Task: estimate the AM05 result for Ni3Pt2Si4 [P3m1] (remark: doubtful: it includes the strain energy of another functional's geometry).
Answer: formation energy -0.41 eV/atom

Q: What does HSE06 give for La4O3 [I4/mmm] (under biaxial strain of -0.5% in the (001) plane)?
A: The calculated E_gap is 0.00 eV.

Q: What does HISS give for CuOF [C2/m] (cell parameters taken from AgOF)?
A: The maximum local spin moment is 0.472 μB.

Q: What does Stillinger-Weber (force field) give for HgZnCd4Se5Te [Cm] (-1.5% uniaxial deformation along [001])?
A: The strain-induced change in total energy is 1.333 meV/atom and the uniaxial stress (tension positive) is -1.024 GPa.

Q: What does r2SCAN give for YSiGe [P63/mmc]?
A: The atomic volume is 20.4 Å³ per atom.

Q: What does r2SCAN give for MnTlF6 [R-3]?
A: The bulk elastic modulus is 12 GPa.

Task: estimate the PBEsol result for MnFeIr2Co2Ga2 [P-4m2].
Answer: formation energy -0.26 eV/atom

Q: What does r2SCAN give for AlV4 [Fmmm]?
A: The ρ_calc is 5.618 g/cc, the mean nearest-neighbour (NN) spacing is 2.568 angstrom, the a-axis length is 3.086 angstrom, the b-axis length is 4.216 angstrom, the lattice parameter c is 20.97 angstrom and the mean bond length between the V site and its 14 nearest neighbours is 2.773 angstrom.